Simulation summary

RPBE//r²SCAN+rVV10 predicts that the reaction Ru(dmbd)(CO)3 → C9H9O3Ru* + H* (by C-H scission; Ru(dmbd)(CO)3 = tricarbonyl(2,3-dimethylbutadiene)ruthenium) on pristine Ru(0001) (1.01 nm² surface unit cell) (remark: not checked against measurements; other bonds change too) has an E(adsorbed products) − E(separated reactants), with the surface annealed of -1.10 eV.